Task: estimate the LC-ωPBE-D3(BJ)/SMD//B3LYP-D4 result for the oxidation of Ge(SiH₃)F₂–SiH₃ (SiGe model cluster) at the Ge–Si bond by CH3COOOH(aq) (with 3 extra water molecules treated explicitly, 1 mol L⁻¹ etchant, oxidation via a multistep mechanism) (remark: this method missed its lab check).
Answer: reactant-complex free energy at 25 °C, referenced to the free reactants 22.5 kJ mol⁻¹, Gibbs free energy of the first transition state (Si-O bond formation and H transfer) relative to the separated reactants at 25 °C 54.6 kJ mol⁻¹, ΔG for forming the first intermediate from the separated reactants at 25 °C, prior to bond cleavage 53.5 kJ mol⁻¹, G_rel of Int2 (bond cleaved without replacement, T = 25 °C, isolated reactants as zero) 57.6 kJ mol⁻¹, Gibbs energy of the third transition state relative to the separated reactants (Ge-O forms, O-O breaks and H transfer, 25 °C) 94.9 kJ/mol and relative Gibbs energy of the post-reaction complex (25 °C, separated reactants as zero) -430.9 kJ mol⁻¹

Q: What does r²SCAN give for substitutional S on the As site (SAs) in zinc-blende BAs?
A: The number of unpaired electrons per defect of charge +1 is 0.0, the number of unpaired electrons per defect of charge 0 is 1 and the S site-projected magnetic moment inside the PAW augmentation sphere, defect charge 0 is 0.07 μB.

Task: estimate the B2GP-PLYP-D3(BJ)//ωB97X-D3(BJ) result for the gas-phase ion-pair dissociation e⁻ + GaCl(NH₂)₂ → Ga(NH₂)₂⁺ + Cl⁻ + e⁻ (remark: not checked against measurements).
Answer: thermochemical threshold at 0 K 7.63 eV

Q: What does HSE give for a N–N defect pair (NO–NO) in monoclinic InGaZnO₄ in P2/m, no. 10 (cation-ordered phase, lowest-total-energy configuration at each defect charge) (remark: the spin is unsure; the supercell may bias an open shell's anisotropy; not checked against measurements)?
A: The lowest principal elastic dipole moment at charge +2 and E_F = E_v (positive sign: defect expands the lattice) is 6.4 eV, the middle principal elastic dipole moment at charge +2, Fermi level at VBM (sign convention: positive expands the crystal) is 12.1 eV and the most positive principal value of the elastic dipole tensor for charge state +2, Fermi level pinned at the VBM (positive for an expansive defect) is 20.3 eV.

Task: estimate the r2SCAN-D4/SMD//B3LYP-D4 with no outer waters result for the aqueous conversion of [Ca(HO2)(H2O)6]⁺ (distorted dodecahedral, singlet, ligand bound by 1 O and 1 OH, protonated at coordinated O) to [Ca(HO2)(H2O)5]⁺ (pentagonal bipyramidal, singlet, ligand bound by 1 O and 1 OH, protonated at coordinated O) (balanced by liquid water; ligand, in any protonation state: peroxide) (remark: not checked against measurements).
Answer: standard-state Gibbs free energy change (25 °C) -3.6 kJ mol⁻¹

Q: What does r2SCAN+rVV10 give for dicarbonyl(methylcyclopentadienyl)(nitrosyl)molybdenum adsorbed on a full inhibitor layer of butanethiol (bound by BuSH → C4H9* + S* + ½ H2; 2.7 per nm²) on clean (110) surface of tungsten (1.48 nm² surface unit cell)?
A: The shortest distance from the molecule's H to an inhibitor's S is 2.69 Å, the h(Mo) of the precursor above the uppermost heavy atom of the unperturbed layer is 1.7 Å and the Q_Bader(adsorbate) is -0.02 e.

Task: estimate the rev-vdW-DF2 on r2SCAN+rVV10 geometries result for the reaction Hf-O + HF → Hf-F + H-O of one molecule with one Hf-O bond in HfAl₂O₅ (amorphous) (one representative bond, d(Hf–O) = 2.29 Å, forming ∠Hf–O–Hf = 94° and 103°, attacked Hf bound to 7 O, leaving O to 3 Hf) (remark: the same calculation in r2SCAN+rVV10 missed its lab check on reaction energies; a learned potential made the glass; other bonds change too; the search is unsure in glasses with a metal; the molecule falls apart with no barrier).
Answer: overall reaction energy from the free gas molecule and guest-free glass to the product (negative if downhill) -0.35 eV

Q: What does optB88-vdW//rev-vdW-DF2 give for the reaction CH3N(CH2)CH2* → CH3N(CH)CH2* + H* on Mo(110) (remark: not checked against measurements)?
A: The reaction energy for separately adsorbed reactants and products is -0.37 eV.

Task: estimate the ωB97M-V//ωB97X-D3(BJ) result for the gas-phase dissociative ionization e⁻ + ZrPhCl3 → ZrPhCl2 + Cl⁺ + 2 e⁻ (remark: not checked against measurements).
Answer: thermochemical threshold at 0 K 18.05 eV

Task: estimate the r2SCAN-D4//ωB97X-D3(BJ) result for the gas-phase dissociative electron attachment e⁻ + allyl → CH2CHCH⁻ + H (parent molecule: allyl radical) (remark: not checked against measurements).
Answer: thermochemical threshold at 0 K 3.84 eV

Task: estimate the rev-vdW-DF2//r2SCAN+rVV10 result for Si(111) with a full top-site Cl termination (one Cl per top Si atom) after adsorbing 5.2 Cl per nm² (surface unit cell of 1.15 nm²) (remark: a rebuilt layer, which a real surface needn't reach; r2SCAN+rVV10 missed its lab check on level shifts).
Answer: change in vacuum level on surface modification, aligned to the potential in the slab interior 0.08 eV

Task: estimate the r2SCAN+rVV10//rev-vdW-DF2 result for the reaction CH3C(C)CH3* → CH3C(C)CH2* + H* on Si-terminated TaSi2(10-12) (remark: the same calculation in rev-vdW-DF2 missed its lab check).
Answer: E_a from the adsorbed reactant 0.78 eV

Q: What does r2SCAN molecular dynamics give for one impact of a neutral 14 eV Ar atom on (0001)-oriented graphite (target at 0 K, bombarded at 60° to the normal, line of incidence 1.62 and 0.99 Å from two C atoms in the top surface plane) (remark: not checked against measurements; one trajectory, not a mean)?
A: The outgoing kinetic energy of the scattered argon projectile is 9.45 eV, the energy ratio E_1/E_0 of the scattered Ar projectile is 67.5 %, the angle of reflection θ_r of Ar relative to the normal is 67 degrees and the scattering angle of reflected Ar relative to the incident direction is 53 degrees.

Task: estimate the GGA-PBEsol result for Ruddlesden-Popper-type Sr₃Ti₂O₇ ((001) film at -2% biaxial strain, space group Ccce) (remark: not checked against measurements).
Answer: softest optical mode frequency at Γ (24 atoms per cell, LO-TO splitting not included) 87 1/cm and maximum optical phonon frequency at Γ (24-atom cell, LO–TO splitting neglected) 854 1/cm

Task: estimate the GGA-PBEsol result for the (101) symmetric tilt grain boundary with tilt axis [010] in C11b WSi₂ (remark: not checked against measurements).
Answer: interfacial energy of the grain boundary 0.749 J m⁻²

Q: What does ωB97M-V/SMD//B3LYP-D4 with 12 explicit outer waters give for the dissociation of [TaCl₂(OH)₄]⁻ into [TaOCl₂(OH)₃]²⁻ and H⁺ in water (remark: this method missed its lab check; the method's mean absolute error on like measurements is 1.6 log units)?
A: The dissociation constant (pKa, 25 °C) is 2.3 and the Δ_rG⦵(25 °C) is 12.9 kJ mol⁻¹.